Calculated properties

| Compound | Space group | Functional | Bulk modulus [GPa] | expt. |
|---|---|---|---|---|
| cubic SrTiO3 | - | r²SCAN | 189 | bulk modulus = 172.03 GPa (perovskite, cubic, 298 K, isothermal, from single-crystal elastic constants, ultrasonic pulse) |
| Bi2MnTe4 | R-3m | PBE+U | 14 | - |